compound; symmetry; case; theory; remark; result
substitutional nitrogen impurity (N_O) in an amorphous oxide of In and Ga in the atomic ratio 1:1; -; first shell of the O site before the defect is introduced: Ga at 1.83 Å, In at 2.09 and 2.10 Å; DD-PBE0; "a learned potential made the glass; not checked against measurements, and a related check on crystals missed; a single hole may be bound too weakly; one site in one model; includes a lasting rearrangement of the glass"; effective correlation energy U 1.62 eV
gas-phase dissociation BMeCl → BMe + Cl; -; -; PBE0-D3(BJ)//ωB97X-D3(BJ); not checked against measurements; bond dissociation energy at 0 K 4.37 eV
N absorbed interstitially just under the (111) surface of Rh; -; nitrogen overlayer of 10.6 atoms/nm² (6 per cell), most loosely bound atom at its most stable interstitial site within a depth of 2.15 Å, others left adsorbed; rev-vdW-DF2; -; "largest displacement of a host atom (in the cell, from all its N atoms together) 0.76 Å; strain energy of the host lattice (in the cell, from all its N atoms together) 2.48 eV"
3C-SiC; F4̄3m; cobalt incorporated on the carbon sublattice (Co_C), net charge +1, off-centre Co in the optimised geometry, akin to an interstitial with an adjacent vacancy; GGA-PBEsol; from a small supercell, whose images affect the defect strongly; "distance from Co to C (the 3 nearest C among the neighbors of Co and of its starting site) 2.11 Å; distance from Co to Si (the 3 nearest Si among the neighbors of Co and of its starting site) 2.11 Å; distance from Co to Si (the 4th to 6th nearest Si among the neighbors of Co and of its starting site) 2.50 Å; distance from Co to Si (the 7th nearest Si among the neighbors of Co and of its starting site) 3.41 Å"
pristine Ru(0001); -; "reaction Hf(MeCp)2Me(OMe) → Hf(MeCp)2(OMe)* + Me* (Hf(MeCp)2Me(OMe) = methoxo(methyl)bis(methylcyclopentadienyl)hafnium) at a full inhibitor layer of ethanol (bound by EtOH → C2H5O* + ½ H2; 5.7 per nm²), 1.57 nm² supercell, gas pressure 10 Pa"; transition-state theory on optB88-vdW//r2SCAN+rVV10; "not checked against measurements; an unconfirmed saddle; the inhibitors move aside, over an unknown barrier; with estimated vibrations"; log10 of the rate constant of the reaction from the adsorbed state in s⁻¹ (250 °C) -12.4
a-InGaZnO (In:Ga:Zn = 10:1:1); -; "Ga atom (bonded to 5 O; 3.70 Å from the defect) at interstitial H (charge -1; as a hydroxyl; nearest metals In at 2.6 Å, In at 2.7 Å, In at 2.7 Å, In at 2.8 Å and In at 2.9 Å)"; r2SCAN meta-GGA; "not checked against measurements; a learned potential made the glass; it may ionize in a larger cell; metals trap two of the electrons, and in HSE06 such forms are almost never as stable as charge +1; without the cell's charged background, about 0.2 eV higher per unit of positive charge; with the core hole its sign may differ"; "initial-state Ga 1s binding-energy shift (relative to its element's mean in the defect-free film) 0.27 eV; initial-state Ga 1s binding-energy shift (relative to the same atom without the defect) 0.03 eV"
non-polar orthorhombic (Pbcn) HfO2; -; clamped to the polar phase's (111) plane at +2% biaxial strain, in its own lowest orientation; HSE06 on r2SCAN+rVV10 geometries; not checked against measurements; "highest filled level relative to the polar Pca21 film's (aligned at the anions) -0.27 eV; lowest empty level relative to the polar Pca21 film's (aligned at the anions) 0.13 eV"
non-crystalline Al₂O₃ with 7.2 surface OH groups per square nanometer; -; "reaction [C4H12NSi]* + Mo(MeCp)(CO)2(NO) → [C4H12NSi]Mo(MeCp)(CO)(NO)* + CO (Mo(MeCp)(CO)2(NO) = dicarbonyl(methylcyclopentadienyl)(nitrosyl)molybdenum) at a full inhibitor layer of bis(dimethylamino)dimethylsilane (bound by SiMe2(NMe2)2 + H* → SiC4H12N* + C2H7N; 1.8 per nm²), 1.11 nm² supercell, gas pressure 10 Pa"; transition-state theory on rev-vdW-DF2//r2SCAN+rVV10; "not checked against measurements; an unconfirmed saddle; one patch of a glass that a learned potential made; the slab has a lower form; with estimated vibrations"; "log10 of the net rate per site in s⁻¹, ignoring competing reactions (150 °C) -20.4; log10 of the net rate per site in s⁻¹, ignoring competing reactions (250 °C) -17.1; log10 of the net rate per site in s⁻¹, ignoring competing reactions (350 °C) -14.7"
RuF₂(CO)₄ → RuF₂(CO)₃ + CO (gas phase); -; -; B2GP-PLYP-D3(BJ)//ωB97X-D3(BJ); not checked against measurements; bond dissociation energy at 0 K 1.03 eV
pristine Cu(111); -; "reaction Ru(chd)(CO)3 → RuC8H7O2* + H* + CO* (in which further bonds part too; Ru(chd)(CO)3 = tricarbonyl(1,3-cyclohexadiene)ruthenium), 0.88 nm² surface unit cell"; rev-vdW-DF2//r2SCAN+rVV10; "r2SCAN+rVV10 missed its lab check on barriers; a lower, reacted state exists"; activation barrier (from the adsorbed state) 1.22 eV
a-InGaZnO (In:Ga:Zn = 1:4:1); -; Zn atom (bonded to 4 O at 1.87 to 2.07 Å), no defects, quench #1; HSE06 on r2SCAN geometries; "such values missed their lab check; a learned potential made the glass"; quadrupole coupling C_Q of ⁶⁷Zn 26.7 MHz
Re_Hf in free-standing monolayer 1T-HfS₂; -; -; dielectric-dependent range-separated hybrid r2SCAN; a charge is only barely stable; "most stable charge with Fermi level in mid gap 0.00 e; highest stable charge 2 e; lowest stable charge -2 e"
single gas-phase pair of neutral Ti and Re atoms; -; μ < 0 if Re is δ−, lowest-energy electronic solution found; scalar-relativistic r2SCAN; -; "dipole moment (0.7 Å apart) -1.41 D; dipole moment (0.8 Å apart) -1.85 D; dipole moment (0.9 Å apart) -2.10 D; dipole moment (1 Å apart) -2.64 D; dipole moment (1.1 Å apart) -3.24 D; dipole moment (1.2 Å apart) -3.68 D"
S substituting for Sc at the coincidence interface of Al3Sc(111) with Ti-terminated TiN(111); -; one solute atom per 0.87 nm², matched at 1:4 surface cells, rotated by 0°, TiN strained by -3.4% and -3.4%; RPBE; "the same calculation in r2SCAN missed its lab check; an idealized interface, with no sites tried inside the TiN; the conductor would break within itself first"; Rice-Wang change in the work of separation per solute atom (negative if embrittling) (solute on the TiN fracture surface) -1.32 eV
TaSi₂; P6₂22; solute Pt atoms, chemical potentials bounded by the elemental phases or spontaneous vacancy formation, competing compounds not considered; r2SCAN meta-GGA; "this method missed its lab check; this route is in doubt"; "equilibrium activation energy of diffusion by Ta vacancies, from its most stable site (Ta-rich) 11.12 eV; equilibrium activation energy of diffusion by Ta vacancies, from its most stable site (Si-rich) 7.68 eV"
β-Si₃N₄(0001) with respective NH₂ and NH surface densities of 6.0 and 6.0 nm⁻²; -; reaction N-H* + SiH3(NiPr2) → N-SiH2(NiPr2)* + H2 (first ligand exchange), 1.50 nm² surface cell; transition-state theory on HSE06-D3(BJ)//r2SCAN+rVV10 with a ωB97M-V cluster correction; "r2SCAN+rVV10 missed its lab check on barriers; a higher saddle may lie on the way"; "log10 of the rate constant of crossing the barrier in s⁻¹ (from the adsorbed state, 100 °C) -7.7; log10 of the rate constant of crossing the barrier in s⁻¹ (from the adsorbed state, 200 °C) -3.5; log10 of the rate constant of crossing the barrier in s⁻¹ (from the adsorbed state, 300 °C) -0.8; log10 of the rate constant of crossing the barrier in s⁻¹ (from the adsorbed state, 400 °C) 1.1"
alpha-quartz GeO2; P3121; interstitial Ru; r2SCAN with HSE06 band edges; "a lower state may be missing; less sure for a partly filled d or f shell; an unsure finite-size correction; the carriers may be the host's own; a charge may not be stable; the host's gap may be too narrow"; "transition level above valence band (+4/+3) 0.31 eV; transition level below conduction band (+4/+3) 5.17 eV"
gaseous GeHEt3⁺; -; doublet, cation of: triethylgermane; ωB97X-D3(BJ); -; largest C-Ge-H angle 116 degrees
Pt₂YSi₂; P4/nmm; relaxed using the r2SCAN functional; HSE06 hybrid DFT; -; "product ρλ of resistivity and mean free path (constant mean free path, along a) 10.3 ×10⁻¹⁶ Ω m²; product ρλ of resistivity and mean free path (constant mean free path, along c) 19.8 ×10⁻¹⁶ Ω m²; product ρλ of resistivity and mean free path (constant mean free path, from the conductivity's mean over directions) 12.3 ×10⁻¹⁶ Ω m²"
Al; Fm3̄m; unsupported (111) film with a thickness of 1.15 nm, made, 5 layers of atoms, upper face decorated with ordered hydrogen adatoms at an areal density of 7.3 nm⁻²; r2SCAN meta-GGA; the adsorbed layer is unstable against desorbing as molecules; "height of H above the film's highest atom 0.95 Å; shortest distance from adsorbed H to Al 1.90 Å"
the reaction CO* → C* + O* on Si-terminated NbSi2(10-12); -; -; optB88-vdW//rev-vdW-DF2; the same calculation in rev-vdW-DF2 missed its lab check; "activation barrier from the adsorbed reactant 1.02 eV; energy of the transition state relative to the gas-phase reactant -0.35 eV"
additional H atom in a-Ru₅₀Ta₅₀; -; single supercell, highest TS on the easiest percolation path, d(Ta) = 1.79, 1.81, 1.82 Å, w/o ZPE; PBEsol on rescaled r2SCAN geometries; "the same calculation in r2SCAN missed its lab check on diffusion barriers; for H in metallic glasses such barriers are mostly above the measured ones; a learned potential made the glass"; "activation energy of permeation (per atom, from H2 gas) 0.11 eV; activation energy of diffusion 0.47 eV"
dissociation of adsorbed SiH₃I into adsorbed SiH₃ and I on Mo(111); -; -; harmonic transition-state theory on optB88-vdW//rev-vdW-DF2; "the same calculation in rev-vdW-DF2 missed its lab check on barriers; it probably has a faster way to split; no saddle, as the path falls straight to the products; a reactant or product has no intact minimum"; log10 of the backward rate constant in s⁻¹ (300 °C, per site at unit coverages) -5.9
Cl* on Pt(111); -; 2.1 Cl/nm², most stable site; rev-vdW-DF2; -; "vibrational frequency of Cl in the fixed host (lowest of three modes) 109 cm⁻¹; vibrational frequency of Cl in the fixed host (middle of three modes) 113 cm⁻¹; vibrational frequency of Cl in the fixed host (highest of three modes) 205 cm⁻¹"
bare (010) surface of β-Ga₂O₃; -; reaction Ga* + WF6(g) → [1 W in Ga's place, with 3 F adsorbed]* + GaF3(g) at a top Ga atom (originally bonded to 3 O), surface unit cell of 1.37 nm²; HSE06-D3(BJ)//r2SCAN+rVV10; "not checked against measurements; the surface is metastable, as it has a lower form"; reaction energy of the conversion -3.54 eV
titanium-doped ZrO₂ in the polar Pca2_1 phase, Ti on 6.25% of cation sites; -; (111) layer strained biaxially by +3%, random alloy modelled by a single Zr₃₀Ti₂O₆₄ SQS, no domain walls, long axis as 1 and polarization direction as 3, fluorite taken as the nonpolar reference; r2SCAN+rVV10; "not checked against measurements; the polar phase is strongly distorted"; piezoelectric constant d33,f of a clamped film (along its normal) 5.96 pm/V
gas-phase reaction H2O + SiCl(OSiH3)3 → HCl + Si(OH)(OSiH3)3; -; "second reactant: a molecular model of a chloride; surface modeled: silica"; ωB97X-D3(BJ); -; "reaction entropy at 298 K and 1 bar -7.2 J/(mol K); zero-point contribution to the reaction enthalpy -4.9 kJ/mol"
gas-phase dissociative ionization e⁻ + 1-C4H8 → CH2CHCH2CH2 + H⁺ + 2 e⁻; -; parent molecule: 1-butene; B2GP-PLYP-D3(BJ)//ωB97X-D3(BJ); this method's mean absolute error is over its lab check's limit; thermochemical threshold energy at 0 K 17.78 eV
TiN; Fm3̄m; interstitial iodine (Iᵢ) diffusion, at rest I takes a site of N and pushes that atom out, at the highest saddle for diffusion in three dimensions, I next to 3 N and 3 Ti, host N/Ti displaced off the lattice sites; r2SCAN meta-GGA; rough, from a coarse k-mesh; relaxation volume 38.3 Å³
TaP; I4₁md; unsupported (001) film with a thickness of 2.28 nm, made, asymmetrically terminated, 16 atomic layers with Ta topmost, temperature 300 K, transport axis: in-plane <100> with the larger conductance, atomic-sphere-projected; r2SCAN meta-GGA; "magnetic here, unlike the bulk, perhaps spuriously; functionals differ widely on its moments"; "share of the ballistic conductance (layer 13 from the top, Ta) 8.2 %; share of the ballistic conductance (layer 14 from the top, P) 1.6 %; share of the ballistic conductance (layer 15 from the top, Ta) 11.5 %; share of the ballistic conductance (layer 16 from the top, P) 7.2 %"
Al₀.₇₅Sc₀.₂₅N with 8.33% cation-site La doping in the layered-hexagonal (h-BN-type) phase, layers held planar; -; no applied stress, one SQS realization with cell contents Al₃₂Sc₁₂La₄N₄₈; r2SCAN meta-GGA; not checked against measurements; energy relative to the wurtzite phase 188.4 meV per formula unit
gas-phase dissociative ionization e⁻ + NiCl2(cod) → NiCl2⁺ + cod + 2 e⁻; -; cod: 1,5-cyclooctadiene; ωB97M-V//ωB97X-D3(BJ); "not checked against measurements; a ground state's spin is unsure; spin-contaminated"; thermochemical threshold energy at 0 K 12.65 eV